Simulation summary

According to r²SCAN+rVV10 on r²SCAN geometries, an extra Al atom in amorphous SiO2 with one OH group to six Si (charge +1, Fermi level at mid-gap, mean over cells' lowest sites) (remark: not checked against measurements; the glass is a bond-switching model; the glass settled further in some cells) has a solution energy relative to bulk Al of -1.53 eV and a solution energy relative to an isolated Al atom of -5.27 eV.
At the PBE0-D3(BJ)//ωB97X-D3(BJ) level, the gas-phase dissociative electron attachment e⁻ + InCl3(NCMe) → InCl3⁻ + MeCN (NCMe: acetonitrile) (remark: not checked against measurements) shows a minimum energy thermochemically required for the reaction at 0 K of -1.53 eV.